Hf10Zn4AlGa [Cmmm]
functional: DFT-r2SCAN
calculated band gap: 0.00 eV